Calculated properties

Task: estimate the r2SCAN+rVV10 result for a surface Cu atom (bonded to 9 Cu, and to N of the adsorbate; 0.3 Å above the adsorbate-free surface's top heavy atom) beside intact adsorbed trimethyl(pyrrolidino)silane on adsorbate-free Cu (111) facet (coverage 0.67 per nm²).
Answer: shortest Cu–Cu bond length 2.53 Å, Cu-Cu bond length (max) 2.70 Å and Cu–N bond length to the adsorbate 2.36 Å